| formula | symmetry | functional | result |
|---|---|---|---|
| Cd1 Ge1 La1 | P6$_{3}$mc | DFT-PBEsol | formation energy -0.58 eV/atom |
| Cs1 F6 Sb1 | R$\bar{3}$ | revPBE | electron effective mass 0.94 m_e |
| SrSi | Cmcm | DFT-PBEsol | electron-phonon coupling constant λ 0.215; electrons' mean free path at 300 K 9.314 nm |
| Cu1 P1 Zn1 | F$\bar{4}$3m | DFT-PBEsol | computed band gap 0.00 eV |